Calculated properties

When Mn diffusion via vacancies in Mo3Si (trimolybdenum silicide) [Pm-3n] (Mo-site species + V_Mo pair, chemical-potential range cut off by elemental precipitation or spontaneous vacancies, stability against other compounds not imposed) is calculated with PBEsol on r2SCAN geometries (remark: the same calculation in r2SCAN missed its lab check; an upper bound; diffusion in real samples may be far faster), the Mo-rich activation energy for diffusion via equilibrium vacancies is 4.67 eV and the Si-rich activation energy for diffusion via equilibrium vacancies is 4.17 eV. When Ir diffusion via vacancies in Ta (tantalum) [Im-3m] (replacing tantalum, with a tantalum-site vacancy as its partner) is calculated with PBEsol on r2SCAN geometries (remark: the same calculation in r2SCAN missed its lab check on differences between solutes), the activation energy of diffusion with equilibrium vacancies is 5.02 eV and the diffusion activation energy at constant vacancy concentration is 1.75 eV. When Mo diffusion via vacancies in ZrSi2 (zirconium disilicide) [Cmcm] (substitutional on the Zr site, bound to V_Zr, lattice parameters c < a < b, chemical-potential bounds set by elemental phases or spontaneous vacancies, no competing compounds) is calculated with DFT-r2SCAN (remark: this method missed its lab check; an upper bound; diffusion in real samples may be far faster), the Zr-rich activation energy for diffusion via equilibrium vacancies is 7.45 eV and the Si-rich activation energy for diffusion via equilibrium vacancies is 5.87 eV. We ran RPBE on r2SCAN geometries on Rh migration by the vacancy mechanism in WC [P-6m2] (on W's site, paired with a vacancy of W, rich limits set by the pure elements or spontaneous vacancies, ignoring other compounds) (remark: the same calculation in r2SCAN missed its lab check; diffusion in real samples may be far faster) and found that its W-rich activation energy for diffusion via equilibrium vacancies is 9.28 eV and its C-rich activation energy for diffusion via equilibrium vacancies is 8.87 eV. We ran DFT-r2SCAN on Ca diffusion via vacancies in Nb2N (diniobium nitride) [P-31m] (Nb-site species + V_Nb pair, chemical-potential range cut off by elemental precipitation or spontaneous vacancies, stability against other compounds not imposed) (remark: this method missed its lab check; diffusion in real samples may be far faster) and found that its Nb-rich activation energy for diffusion via equilibrium vacancies is 6.16 eV and its N-rich activation energy for diffusion via equilibrium vacancies is 4.59 eV. When Sb diffusion via vacancies in RhSi (rhodium silicide) [Pnma] (substitutional on the Si site, paired with a Si vacancy, b < a < c setting, chemical potentials limited by the elemental phases or spontaneous vacancy formation, competing compounds neglected) is calculated with PBEsol on r2SCAN geometries (remark: the same calculation in r2SCAN missed its lab check; diffusion in real samples may be far faster), the Rh-rich activation energy for diffusion via equilibrium vacancies is 2.61 eV and the Si-rich activation energy for diffusion via equilibrium vacancies is 4.38 eV. We ran DFT-r2SCAN on K diffusion via vacancies in ZrN (zirconium nitride) [Fm-3m] (Zr-site species + V_Zr pair, chemical-potential range cut off by elemental precipitation or spontaneous vacancies, stability against other compounds not imposed) (remark: this method missed its lab check; diffusion in real samples may be far faster) and found that its Zr-rich activation energy for diffusion via equilibrium vacancies is 6.32 eV and its N-rich activation energy for diffusion via equilibrium vacancies is 4.11 eV. We ran RPBE on r2SCAN geometries on Ca migration by the vacancy mechanism in W2C [P-31m] (on W's site, paired with a vacancy of W, rich limits set by the pure elements or spontaneous vacancies, ignoring other compounds) (remark: the same calculation in r2SCAN missed its lab check; diffusion in real samples may be far faster) and found that its W-rich activation energy for diffusion via equilibrium vacancies is 4.28 eV and its C-rich activation energy for diffusion via equilibrium vacancies is 4.23 eV.